Pb2BaF6 in P-3m1
functional: DFT (PBE)
net magnetic moment: 0.00 μB per atom

Nb2Tl5S4Br9 in Immm
functional: hybrid DFT (HSE06)
calculated band gap: 2.62 eV

Al3Ti2Zr3 in P6_3/mcm
functional: DFT (r2SCAN)
net magnetic moment: 0.00 μB per atom

Mn2TlSbTe in I41md
functional: DFT (r2SCAN)
spin polarisation of a current along its best direction: 0.0 %
largest altermagnetic splitting: 0.00 eV
mean altermagnetic splitting: 0.000 eV
lead of the best altermagnetic order over the best other: 0.0 meV per magnetic atom

AuCsS2 in C2/c
functional: r2SCANh
calculated least direct gap: 2.46 eV
density: 4.92 g/cm³
energy above competing phases: 36 meV/atom

AuAgPt2 in R-3m
functional: DFT (r2SCAN)
density: 17.84 g/cm³
energy above competing phases: 20 meV/atom
cohesive energy: 4.44 eV/atom
states at Fermi level: 0.42 per eV per atom

NaTmTe2 in R-3m
functional: hybrid DFT (HSE06)
remark: 4f levels left out
calculated band gap: 1.90 eV

Mo3NbO11 in Cm
functional: DFT (r2SCAN)
formation energy: -2.23 eV per atom

AuYTl2Te3 in P-1
functional: r2SCAN+rVV10
volume: 31.4 Å³ per atom

Pd4CoMn2 in P2/m
functional: DFT (r2SCAN)
volume: 14.3 Å³ per atom

bismoclite (BiOCl)
functional: r2SCAN+D4
formation energy: -1.48 eV per atom
expt.: formation enthalpy -87.7 kcal/mol (298 K)

BiLa3O6 in P3m1
functional: DFT (r2SCAN)
volume: 16.2 Å³ per atom

Fe3Ni in P4/mbm
functional: DFT (r2SCAN)
formation energy: 0.01 eV per atom

Sn4AgCs3 in Pmmn
functional: DFT (r2SCAN)
volume: 44.3 Å³ per atom

LiScSn in P63/mmc, no spin
functional: DFT (r2SCAN)
calculated band gap: 0.00 eV

SnInPd4Gd2 in P4/mmm
functional: DFT (PBE)
volume: 20.1 Å³ per atom

TaOsRbO6 in Imma
functional: r2SCAN+rVV10
net magnetic moment: 0.22 μB per atom

CoSc3C4 in Immm
functional: DFT (r2SCAN)
density: 4.54 g/cm³
energy above competing phases: -51 meV/atom
cohesive energy: 6.44 eV/atom
states at Fermi level: 0.26 per eV per atom

BeNi2Mn2 in P4/mmm
functional: r2SCAN+rVV10
calculated band gap: 0.00 eV

Rb5Sc3Mo2S10 in C2/m
functional: r2SCAN+rVV10
formation energy: -1.61 eV per atom

Al3C2N3 in Cm
functional: DFT (PBE)
net magnetic moment: 0.00 μB per atom

Co3Sr3O8 in P-3
functional: r2SCAN+U
density: 4.98 g/cm³

Pb2Cs2Te3 in I2_13
functional: DFT (r2SCAN)
formation energy: -0.77 eV per atom

NiMg3O4 in I4/mmm
functional: r2SCAN+U
largest atomic moment: 1.66 μB
magnetisation: 0.00 T
lead of parallel spins over the best other order: -93 meV per magnetic atom